Calculated properties

GeZr3O8 (space group R-3m, rhombohedral) by PBEsol => crystallographic density Dx 6.300 g/cm³, average nearest-neighbor distance ⟨dNN⟩ 2.119 Å, a 3.546 Å, cell parameter along the c axis 34.44 Å, mean distance d_avg of the 8 nearest atoms from the Ge site 2.095 Å
PdCd3 (space group Pm-3m, cubic), +3% uniaxial strain along [001], other dimensions held by PBEsol => lowest zone-center optical phonon frequency (negative if imaginary) 82.55 cm^-1
Ca2BiBr (space group P-6m2, hexagonal) by HSEsol => calculated energy band gap 0.35 eV
WMoTe4 (space group P21/m) by PBE+D3(BJ) => a 6.297 Å, unit cell dimension b 3.472 Å, cell parameter along the c axis 13.35 Å, crystallographic density Dx 9.015 g/cm³, average nearest-neighbor distance ⟨dNN⟩ 2.732 Å, lattice angle β of the conventional cell 94.20 degrees